Computed values

[DFT-HSE06] Zn on Si's site near the interface of amorphous SiO2 on amorphous InGaZnO4 (model 2), 5.7 Å into the amorphous SiO2 from interface 2, at a site bonded to 4 O (remark: one site in one model; this method missed its lab check): Franck–Condon (vertical) transition level from charge -1 to -2, above E_v of a-InGaZnO4 = 3.28 eV, lattice relaxation energy following the vertical -1 → -2 transition = 1.26 eV, Franck–Condon (vertical) transition level from charge -2 to -1, above E_v of a-InGaZnO4 = 1.17 eV, lattice relaxation energy following the vertical -2 → -1 transition = 0.85 eV, ΔQ (-1/-2) = 5.2 amu^½ Å
[DFT-HSE06] N interstitial near the amorphous Al2O3/amorphous InGaZnO4 interface, 1.1 Å into the amorphous InGaZnO4 from interface 1, bonded to 1 Ga + 2 O at charge +3, bonded to 1 Al + 1 Ga + 1 O + 1 Zn at charge -1 (remark: one site in one model; the glass itself may hold the carrier; a lower electronic state wasn't relaxed; this method missed its lab check; includes rebonding): Franck–Condon (vertical) transition level from charge 0 to +1, above E_v of a-InGaZnO4 = 0.40 eV, lattice relaxation energy following the vertical 0 → +1 transition = 1.91 eV, ΔQ (+1/0) = 9.3 amu^½ Å